- interstitial H in amorphous In-Sn-Zn-O with an In:Sn:Zn atomic ratio of 1:1:1: DD-PBE0 (remark: a learned potential made the glass; not checked against measurements; only 5 of 18 sites gave a value; a larger cell would probably lower r2SCAN's barrier at some sites) σ of the lowest single-hop energy barrier over sites, metal-bound H → hydroxyl, charge -1 0.28 eV
- F_i in a-In-Zn-O (In:Zn = 1:5): DFT (r2SCAN) (remark: a learned potential made the glass; not checked against measurements; a lower hop is often missed; one hop doesn't show how mobile it is) standard deviation across sites of the lowest single-hop activation energy of F, charge -1 0.43 eV
- interstitial H in amorphous In-Si-Zn-O with an In:Si:Zn atomic ratio of 3:1:2: DD-PBE0 (remark: a learned potential made the glass; not checked against measurements; in r2SCAN it would probably ionise first at some sites) standard deviation over sites of the lowest single-hop migration barrier for H moving between metal atoms, charge state -1 0.47 eV
- one H sitting in an O vacancy of amorphous In-Nb oxide having In:Nb = 5:1: DD-PBE0 (remark: a learned potential made the glass; not checked against measurements) σ of the lowest single-hop energy barrier over sites, metal-bound H → hydroxyl, charge +1 0.87 eV, standard deviation over sites of the lowest single-hop migration barrier for H moving between metal atoms, charge state +1 0.65 eV
- F_O in amorphous In-Ga-Zn-O (In:Ga:Zn = 5:1:6): HISS (remark: a learned potential made the glass; not checked against measurements; a lower hop is often missed; one hop doesn't show how mobile it is) standard deviation across sites of the lowest single-hop activation energy of F, charge +1 0.63 eV
- vacant O site in amorphous Sn–Zn oxide (Sn:Zn = 1:2): DD-PBE0 (remark: a learned potential made the glass; not checked against measurements; in r2SCAN it would probably ionise first at most sites; a larger cell would probably lower r2SCAN's barrier at most sites) σ of the lowest one-hop vacancy barrier over sites, charge 0 0.42 eV
- interstitial H in amorphous In-Ga-Zn-O with an In:Ga:Zn atomic ratio of 2:3:1: DFT (r2SCAN) (remark: a learned potential made the glass; not checked against measurements; in r2SCAN it would probably ionise first at some sites) standard deviation over sites of the lowest single-hop migration barrier for H moving between metal atoms, charge state -1 0.31 eV
- F_i in a-Ga-Zn-O (Ga:Zn = 2:1): hybrid DFT (HSE06) (remark: a learned potential made the glass; not checked against measurements; a lower hop is often missed; one hop doesn't show how mobile it is) standard deviation across sites of the lowest single-hop activation energy of F, charge -1 0.35 eV
- O_i in a-In-Ga-O (In:Ga = 2:1): HISS (remark: a learned potential made the glass; not checked against measurements; it may sooner change its charge at some sites; a lower hop is often missed) standard deviation over sites of the lowest single-hop barrier (charge -2, the spare oxide ion moves on) 0.40 eV
- Cl_O defect in melt-quenched amorphous InGaZnO4 (quench rate: 3 K/ps): HSE06 (relaxed in HSE06) (remark: a learned potential made the glass; not checked against measurements; a lower hop is often missed; one hop doesn't show how mobile it is; the sites that gave a value needn't be typical) standard deviation across sites of the lowest single-hop activation energy of Cl, charge +1 0.84 eV
- H_i in a-In-Y-O (In:Y = 5:1): HISS (remark: a learned potential made the glass; not checked against measurements; only 4 of 12 sites gave a value; a larger cell would probably lower r2SCAN's barrier at some sites) σ of the lowest single-hop energy barrier over sites, metal-bound H → hydroxyl, charge -1 0.44 eV
- Cl_O in amorphous In-Ga-Zn-O (In:Ga:Zn = 3:1:1): HSE06 (relaxed in HSE06) (remark: a learned potential made the glass; not checked against measurements; a lower hop is often missed; one hop doesn't show how mobile it is) standard deviation across sites of the lowest single-hop activation energy of Cl, charge +1 0.89 eV